According to PBE+D3(BJ), S<sub>7</sub>SeSn<sub>3</sub>Ti in P3m1 has a lattice constant a of 3.615 Å, a lattice constant c of 23.35 Å, a density of 4.444 g/cm³ and a mean distance to the nearest neighbour of 2.549 Å.
At the DFT (PBEsol) level, Co<sub>3</sub>Pd intermetallic in P-3m1 (+3% uniaxial strain along [0001]) shows a lattice constant a of 2.543 Å, a lattice constant c of 33.66 Å, a density of 9.982 g/cm³, a mean distance to the nearest neighbour of 2.487 Å, a shortest distance from Co to its first shell of neighbours of 2.442 Å and a longest distance from Co to its first shell of neighbours of 2.674 Å.